DFT results

* Eu2SF2 [P-3m1]: r²SCAN magnetic moment per atom 2.80 μ_B/atom
* La2Co4Ge3P [P4mm]: r²SCAN La 5d electron count per atom (filled states) 2.3, centroid of the occupied La 5d PDOS (EF = 0) -2.84 eV, La 4f electron count per atom (filled states) 0.2, centroid of the occupied La 4f PDOS (EF = 0) -1.90 eV, Co 3d electron count per atom (filled states) 7.9, centroid of the occupied Co 3d PDOS (EF = 0) -1.81 eV
* KCoTiS3 [P21/m]: r²SCAN Co–S nearest-neighbor distance 2.23 Å, Ti–S nearest-neighbor distance 2.42 Å, K–S nearest-neighbor distance 3.12 Å
* Ti2ZnGa3 [Cmmm]: r²SCAN (remark: metallic, and in good metals electrons carry most of the heat) electronic thermal conductivity LσT at room temperature (Wiedemann–Franz) 49 W/(m K), bulk modulus divided by modulus of rigidity 1.51, vl 5.77 km/s, sound velocity vT (shear mode) 3.42 km/s, average sound velocity 3.79 km/s, T_Debye 456 K, κph,min 1.1 W/(m K)
* Zr2Fe3Al [P63/mmc]: r²SCAN volume 15.3 Å³/atom
* Pd2ZnIn4 [R-3m]: r²SCAN ε′(633 nm) -17, imaginary permittivity ε″ at 633 nm 13
* KSb2Cl7 [P-1]: HSE computed minimum direct band gap 4.35 eV, computed band-gap energy (incl. SOC) 4.18 eV, computed direct gap Eg,dir with spin-orbit coupling included 4.27 eV
* Ca3MgSe4 [P4/mmm]: r²SCAN+rVV10 effective mass of electrons 0.43 m_e